Computed values

YPdAs [No. 189] by r2SCAN → Y-4d N(E_F) per eV per Y atom 0.19, Pd-4d N(E_F) per eV per Pd atom 0.047, As-4s N(E_F) per eV per As atom 0.006, As-4p N(E_F) per eV per As atom 0.055